{"formula": "cubic mercury peroxide", "sg": "Pa3̄", "case": "at 10 GPa", "xc": "HSE06", "remark": "doubtful", "calculated direct gap Eg,dir [eV]": 1.109}
{"formula": "orthorhombic RuNiGaAl", "sg": "Pmmm", "xc": "PBEsol", "bulk modulus B0 [GPa]": 202}
{"formula": "Mn6Ga2SnSi3", "sg": "Cmmm", "xc": "PBEsol", "magnetic moment [μB per atom]": 0.84}
{"formula": "tetragonal Ti₂HfRh₃", "sg": "P4/mmm", "case": "same cell size and shape as Ti₂NbRh₃", "xc": "r2SCAN+SOC", "average DOS within approximately ±0.2 eV of the Fermi level [states/eV per atom]": 0.879}